Simulation summary

With r²SCAN, we obtain for Ta4CN (C2/m) a permittivity at 633 nm (ε1) of 1.6 and a permittivity at 633 nm (ε2) of 20.

With r²SCAN, we obtain for FeCoPt2 intermetallic (I4/mmm) a permittivity at 633 nm (ε1) of 0.83 and a permittivity at 633 nm (ε2) of 32.

With r²SCAN, we obtain for MoGaGe (P3212) a permittivity at 633 nm (ε1) of 16 and a permittivity at 633 nm (ε2) of 18.

Calculations on ReGe2 (rhenium germanide) (C2/m) with r²SCAN yield a permittivity at 633 nm (ε1) of 14 and a permittivity at 633 nm (ε2) of 13.